Task: estimate the HSE06 result for V_Si near the interface of HfO₂/SiO₂ on Si(110) (6.5 Å into the Si from interface 4, the lower (110) face of Si against SiO2, at a site bonded to 4 Si) (remark: one site in one model; one charge is only metastable; a nearby site is lower; a lower state of another sort isn't counted; this method missed its lab check).
Answer: vertical level above valence band of Si (charge +2 to +1) 0.03 eV, relaxation energy after the vertical transition (charge +2 to +1) 0.20 eV, vertical level above valence band of Si (charge +1 to +2) -0.40 eV, relaxation energy after the vertical transition (charge +1 to +2) 0.23 eV and mass-weighted displacement ΔQ between the charge states (+2/+1) 2.7 amu^½ Å

Task: estimate the HSE06 result for interstitial H near the Si(001)/Si₂N₂O interface (d = 2.7 Å into Si from interface 1, N-bonded (1) for q = +1, Si-bonded (1) for q = -1) (remark: one site in one model; one charge is only metastable; its depth differs with its charge; this method missed its lab check; includes rebonding).
Answer: vertical level above valence band of Si (charge 0 to +1) 0.64 eV, relaxation energy after the vertical transition (charge 0 to +1) 0.69 eV and mass-weighted displacement ΔQ between the charge states (+1/0) 5.4 amu^½ Å

Q: What does HSE06 give for interstitial O near the interface of SiO2 on Si(110) (1.7 Å into the Si from interface 1, bonded to 2 Si at charge 0, bonded to 2 Si at charge -2) (remark: one site in one model; one charge is only metastable; its rebonding leaves an atom further out short of a bond; the defect moves or rebonds away from this site; its depth differs with its charge; this method missed its lab check; includes rebonding)?
A: The vertical level above valence band of Si (charge -1 to 0) is 0.17 eV, the relaxation energy after the vertical transition (charge -1 to 0) is 3.75 eV and the mass-weighted displacement ΔQ between the charge states (0/-1) is 13.6 amu^½ Å.

Task: estimate the HSE06 result for an O vacancy near the interfaces of ZrO₂ over SiO₂ on Si(001) (3.7 Å from the second SiO₂/ZrO₂ interface, numbered 3, into amorphous ZrO₂, 3 Zr bonded) (remark: one site in one model; a metastable level; this method missed its lab check).
Answer: vertical level above valence band of Si (charge +1 to 0) 1.36 eV, relaxation energy after the vertical transition (charge +1 to 0) 0.79 eV and mass-weighted displacement ΔQ between the charge states (+1/0) 3.1 amu^½ Å